Within GGA-PBE, HfZrTi2Si4 (Pm) is found to have a shortest Hf nearest-neighbour distance of 2.668 Å and a longest Hf–X distance (X = first-shell neighbor) of 2.841 Å.
Within GGA-PBE, HfTiNi2Si4 (Pm) is found to have a shortest Hf nearest-neighbour distance of 2.680 Å and a longest Hf–X distance (X = first-shell neighbor) of 3.074 Å.
Hf2TiGeO8 (P2) was studied in r²SCAN, where its shortest Hf nearest-neighbour distance equals 2.032 Å and its longest Hf–X distance (X = first-shell neighbor) equals 2.110 Å.
Within GGA-PBEsol, HfGe2SiO8 (Pm) is found to have a shortest Hf nearest-neighbour distance of 2.011 Å and a longest Hf–X distance (X = first-shell neighbor) of 2.103 Å.
HfZrTi2N2 (P21) was studied in GGA-PBE, where its shortest Hf nearest-neighbour distance equals 2.229 Å and its longest Hf–X distance (X = first-shell neighbor) equals 2.236 Å.
ordered Hf0.75Zr0.25O2 (P-42m) was studied in GGA-PBEsol (remark: doubtful), where its shortest Hf nearest-neighbour distance equals 2.048 Å.
Within r²SCAN, Hf3CN2 (C2/m) is found to have a shortest Hf nearest-neighbour distance of 2.246 Å and a longest Hf–X distance (X = first-shell neighbor) of 2.304 Å.
Within GGA-PBEsol, HfZr2Nb2N5 (Cm) is found to have a shortest Hf nearest-neighbour distance of 2.157 Å and a longest Hf–X distance (X = first-shell neighbor) of 2.290 Å.